Calculated properties

[HSE06] ordered Hf0.5Zr0.5O2 [Pc], Mn_Hf center, N↑ − N↓ equivalent to 2 μB at q = +1 and 3 μB at q = 0 (remark: the spin is unsure; may be a broken-symmetry spin state; the host also self-traps holes; such barriers missed their lab check, and real ones can be far lower): classical thermal barrier for hole capture from the 1D configuration-coordinate model, starting charge state 0 = 0.01 eV, nonradiative hole capture barrier in the Marcus approximation, charge state 0 before capture = 0.02 eV
[HSE06 on r²SCAN geometries] In-Ga-Zn oxide (amorphous, 5:1:3 metal atomic ratio), In atom (bonded to 6 O; to 5 O without the defect; 3.82 Å from the defect) at interstitial H (charge -1; as H on metal; nearest metals In at 1.9 Å, In at 2.1 Å, Ga at 2.2 Å, Zn at 3.0 Å and Zn at 3.1 Å) (remark: such values missed their lab check, which had only other elements; a learned potential made the glass; usually not the lowest form at this charge): ¹¹⁵In quadrupolar coupling constant C_Q = -181 MHz
[HSE06-D3(BJ)//r²SCAN+rVV10 with a ωB97M-V cluster correction] Si(111) capped by a monolayer of F, one on each topmost Si, etch step (*Si)3Si• + XeF2(g) → (*Si)3SiF + XeF(g) (the dangling bond taking F from XeF2), in-plane supercell area: 1.15 nm2 (remark: r2SCAN+rVV10 missed its lab check on barriers; no saddle was found; semilocal DFT tends to lower or remove radicals' barriers; the barrier from the intact adsorbed state is unknown): overall barrier including desorption (largest rise from any state to a later one) = 0.12 eV
[transition-state theory on r²SCAN+rVV10] amorphous SiOₓ with x = 1.5 (modelled as Si44O66), reaction Si-Si + H2O → Si-OH + H-Si of one molecule with one Si-Si bond, at one 2.33 Å bond picked as typical, with the attacked Si bonded to 3 O and 1 Si, and the leaving Si to 1 O and 3 Si at angles of 104°, 108° and 114° to the bond (remark: not checked against measurements; the glass is a bond-switching model; other bonds change too; the highest of 2 saddles; no tunnelling or back reaction): log10 of the pre-exponential factor in s⁻¹ at 900 °C, including the zero-point contribution = 12.9
[CCSD(T) with measured sublimation enthalpies] net reaction RuCl4(g) + 2H2(g) = Ru(s) + 4HCl(g): reaction enthalpy ΔH at T = 298 K = -2.94 eV
[r²SCAN] In-Ga-Zn oxide (amorphous, 1:4:1 metal atomic ratio), O atom (bonded to 1 In, 2 Ga and 1 Zn; 3.16 Å from the defect) at an O vacancy (charge +2; the missing O was bonded to 2 In and 1 Ga; nearest metals Ga at 2.2 Å, In at 2.5 Å, In at 2.6 Å, Ga at 3.1 Å and In at 3.4 Å) (remark: not checked against measurements; a learned potential made the glass; without the cell's charged background, about 0.2 eV higher per unit of positive charge; with the core hole its sign may differ): ΔE_B(O 1s, initial state) with respect to the pristine-film O average = 0.08 eV, change in the atom's initial-state O 1s binding energy on introducing the defect = 0.34 eV
[ωB97M(2)//PBE0-D3(BJ)] gas-phase reaction Si(CF3)(OMe)3 → Si(CF3)(OMe)2 + OMe (remark: not checked against measurements): bond dissociation enthalpy at 298 K = 517.3 kJ mol⁻¹
[r²SCAN] silicon at the Σ9 (114)[1-10] symmetric tilt grain boundary in fcc rhodium, one segregated atom for every 1.23 nm² of boundary (remark: not checked against measurements; the host has moments that may be an artifact; the fracture surfaces are metastable): E(solute at its most stable site on either fracture surface) − E(solute on a substitutional site in bulk Rh) = -0.95 eV
[r²SCAN+rVV10] polar orthorhombic Hf0.5Zr0.5O2 (space group Pca2_1) with 12.5% of the cations replaced by Ga and 12.5% by Ta, σ = 0, single SQS configuration, Hf12Zr12Ga4Ta4O64 (remark: not checked against measurements): mean high-frequency relative permittivity = 4.92
[r²SCAN-D4//ωB97X-D3(BJ)] gaseous RuHCl3⁻, doublet, anion of: trichlorohydridoruthenium (remark: a ground state's spin is unsure): ΔE_elec (quartet − doublet) = -0.09 eV
[ωB97M-V/SMD//B3LYP-D4] the aqueous cleavage of the Si-H bond of Si(OH)3-H by OH⁻, 3 further explicit waters, etchant at 1 mol/L, associative path (remark: this method missed its lab check): E_elec(PC) rel. to isolated reactants = -136.8 kJ mol⁻¹
[r²SCAN] (Li, Hf)-codoped w-GaN with Li on 8.33% and Hf on 16.7% of cation sites, zero stress, single Ga36Hf8Li4N48 SQS, monodomain state (remark: not checked against measurements): piezoelectric modulus e33 = 1.47 C/m², piezoelectric modulus e31 = -0.39 C/m², piezoelectric modulus e15 = -0.26 C/m², clamped-film piezoelectric coefficient e31,f = -0.97 C/m²
[HISS] N on O's site in amorphous In-Ga oxide (In:Ga = 2:1), at an O site originally bonded to Ga at 1.92 Å, Ga at 1.94 Å, In at 2.06 Å (remark: a learned potential made the glass; not checked against measurements, and a related check on crystals missed; one site in one model): trap depth E_c − E_t (+/-) = 0.46 eV, trap level E_t − E_v (+/-) = 2.86 eV
[LC-ωPBE-D3(BJ)/SMD//B3LYP-D4] the aqueous cleavage of the Ge-Si bond of Ge(SiH3)2F-SiH3 (a cluster model of SiGe) by water, 3 further explicit waters, in pure water, associative path (remark: this method missed its lab check; the change with temperature is unreliable; ωB97M-V's barriers for Ge and SiGe are far above those from measured etch rates): common logarithm of the transition-state theory (TST) rate per bond per second in pure water at 80 °C = -14.0, common logarithm of the transition-state theory (TST) rate per bond per second in pure water at 160 °C = -10.5
[r²SCAN ΔSCF on r²SCAN+rVV10 geometries] pristine (-111) facet of m-ZrO2, Hf atom (in Cl2Hf; bonded to 2 Cl, and to 3 O of the surface) of the adsorbed product of the step HfCl3* → HfCl2* + Cl* (earlier: HfCl4 dissociates at its bond to Cl), adsorbate coverage of 0.75 per nm² (remark: its lab check passed, but had no case like this; its calibration, in a metal, may not carry over; the product may have lower forms; less sure for a transition metal in a compound): Hf 4f7/2 BE (vs. E_vac of the adsorbate-free surface, one-point calibration to experiment) = 21.92 eV
[LAK + Landauer transport] rock-salt HfN(001) barrier layer of 4 atomic planes between fcc Rh(111) leads, bottom-up layer order, 5:3:5 surface meshes in the common cell, largest strain 1.9%, in-plane misorientation of close-packed rows 14° between layers 1 and 2 and 14° between layers 2 and 3, twinned electrodes (remark: the same calculation in r2SCAN missed its lab check on sharp joins of pure metals; an idealized interface): areal resistance = 26.5 fΩ m², average reflection probability R = 98.3 %, Landauer–Büttiker conductance per unit area = 0.03709 ×10¹⁵ S/m²
[r²SCAN on HSE06 geometries] MgO [Fm-3m], N on O's site next to a vacancy of Mg, charge -2, spin 1/2, about C4v symmetry, nucleus: N with 5 Mg at 2.09 to 2.10 Å, part of the defect and with the most spin: quadrupolar coupling constant C_Q for nitrogen-14 = 6.69 MHz, Voronoi atomic spin population ρ = 0.836 electrons
[r²SCAN] alpha-quartz silica [P3221], Re_Si center, total magnetization (μB): 1 for q = 0, 2 for q = -1, metastable minimum for q = -1 (remark: from an extrapolated curve; such barriers missed their lab check, and real ones can be far lower): E_b,n (classical, CC diagram, q = 0 before capture) = 0.01 eV
[rev-vdW-DF2 on r²SCAN+rVV10 geometries] TiSi2O6 (amorphous), one H2 molecule, at the bottleneck of one simulation cell, within a ring of 2 Ti, 4 Si and 6 O, centered 1.94 Å from the nearest atom of the unperturbed glass, shortest contact H···O 2.26 Å (remark: not checked against measurements; a learned potential made the glass): E_TS − E_gas for permeation (TS: highest point of the easiest path through the glass, gas: free-gas reference state) = 0.40 eV
[LAK on r²SCAN geometries] GaAs (F-43m) at 6.25% Se occupancy of the As site (1.4×10²¹ Se atoms per cm³), neutral dopants in a periodic supercell, undoped r2SCAN lattice parameters, without SOC (remark: not checked against measurements): E_F − E_C (rigid-band approximation, undoped host at the same electron concentration) = 0.701 eV, rigid-band density of states at the Fermi level of the undoped host at the same electron concentration = 8.1e+21 per eV per cm³
[HSE06-D3(BJ)//r²SCAN+rVV10] amorphous Si3N4 with 4.3 NH2 and 4.3 NH per nm², dicarbonyl(methylcyclopentadienyl)(nitrosyl)molybdenum adsorbed on a full inhibitor layer of acetylacetone (enol) (bound by Hacac + NH2* → C5H7O2* + NH3; 3.4 per nm²), less one molecule per cell,, 1.16 nm² cell (remark: not checked against measurements; one patch of a glass that a learned potential made; the slab has a lower form): adsorption energy of the intact molecule, negative when bound = -0.84 eV
[r²SCAN+rVV10] atomic Cl adsorbed on bare ZrN(100), coverage 0.73 per nm² (remark: this method missed its lab check; the program warned about an electronic state): E_slab+ads − E_slab − E_ads,free = -4.91 eV, E_ad referenced to 0.5 Cl2 = -3.60 eV
[ωB97X-D3(BJ)] gas-phase addition reaction of VOCl3 with HCl giving V(OH)Cl4: ΔS_rxn at 298 K and 1 bar = -138.0 J/(mol K), reaction zero-point energy change ΔE_ZPE = 12.5 kJ mol⁻¹
[harmonic transition-state theory on RPBE//rev-vdW-DF2] reaction Cu(dmap)2* → Cu(CH3N(CH3)CH2CH(CH2)O)(dmap)* + H* on Al-terminated θ-CuAl2(001) precovered with 1.6 dmap per nm², 1.83 nm² cell, dmap: 1-dimethylamino-2-propoxide (remark: the surface itself rearranges; the layer rearranges into a higher form than its reference, and a lower one may exist; a lower path, on which other bonds change too, may exist; may be too fast, as any rise to the separated fragments isn't counted): log10(s_r) at 300 °C, with s_r the reactive sticking coefficient without blocking by the layer = -26.6
[LDA] hexagonal wurtzite Al0.75Sc0.25N with a cation-site Zn fraction of 2.08% and an anion-site O fraction of 2.08%, zero stress, single Al35Sc12ZnN47O SQS, lowest-energy unconstrained switching path found, 48 f.u. reversed (remark: not checked against measurements): transition-state energy for polarization switching, relative to the initial polar state = 75.4 meV per formula unit
[harmonic transition-state theory on RPBE//rev-vdW-DF2] Co(CH3N(CH3)CH2CHN(CH3)CH3)Cl2* → CoCl2* + CH3N(CH3)CH2CHN(CH3)CH3* on Co(0001) (remark: a reactant or product has no intact minimum): log10(k_rev/s⁻¹) at 300 °C, per site at unit coverages = 5.0
[scalar-relativistic LDA] an isolated pair of neutral Sn and Au atoms, lowest electronic state found, relative to the separate atoms (remark: not checked against measurements): V(r = 0.9 Å) = 504.5 eV, V(r = 1 Å) = 319.7 eV, V(r = 1.1 Å) = 205.6 eV, V(r = 1.2 Å) = 133.3 eV, V(r = 1.3 Å) = 85.24 eV, V(r = 1.4 Å) = 54.04 eV
[HSE06 on r²SCAN+rVV10 geometries] tetragonal (P42/nmc) HfO2, clamped to the polar phase's (011) plane at +3% biaxial strain, in its own lowest orientation (remark: the same calculation in r2SCAN+rVV10 missed its lab check; the tetragonal cell is distorted, and is tetragonal only on average): energy relative to the polar orthorhombic Pca2_1 film = 59.3 meV per formula unit
[PBEsol at r²SCAN's lattice] bixbyite In2O3 [Ia-3], N on O's site next to interstitial H, charge 0, C1 symmetry, local vibrational mode: the highest of 4, mainly a stretch of N-H: harmonic frequency = 3169 cm-1
[ωB97M-V//ωB97X-D3(BJ)] gas-phase dissociation InMe2(PH3) → InMe2 + PH3 (remark: not checked against measurements): BDE(0 K) = 0.20 eV
[RPBE on r²SCAN+rVV10 geometries] a shorted capacitor of polar (Pca21) Hf0.5Zr0.5O2 (001) between W(110) electrodes, 8 cation planes thick, ordered alloy, bcc W strained to fit the film, abrupt single-domain model, polarization counted from cubic fluorite, with 1/6 O removed for each outermost cation at its top interface, polarized toward the top interface (remark: not checked against measurements; includes any change in the interface's reconstruction): uncorrected energy cost of removing oxygen from the stoichiometric interface, with O2 at 0 K as reference = 3.95 eV per O removed
[r²SCAN] In-Ga-Zn oxide (amorphous, 2:1:3 metal atomic ratio), O atom (bonded to 2 In and 1 Zn; 2.83 Å from the defect) at an O vacancy holding one H (charge +1; as H on metal; the missing O was bonded to 2 In and 1 Zn; nearest metals Zn at 1.8 Å, In at 2.0 Å, In at 2.3 Å, In at 3.3 Å and Zn at 3.5 Å) (remark: such values missed their lab check; a learned potential made the glass): ¹⁷O NMR quadrupolar coupling parameter C_Q = 5.36 MHz, η (EFG) = 0.51